Calculated properties

Q: What does PBEsol give for Ti2NbSi (space group I-4)?
A: The average volume per atom is 16.0 Å3/atom.

Task: estimate the r2SCAN+rVV10 result for Rb2CuHCl6 (space group I4/mmm).
Answer: average volume per atom 24.1 Å3/atom

Q: What does r2SCAN give for Zn2HfO(PO4)2 (space group I4cm)?
A: The average volume per atom is 13.1 Å3/atom.

Q: What does r2SCAN give for Mg3Hg2Cd (space group Pmma)?
A: The average volume per atom is 20.7 Å3/atom.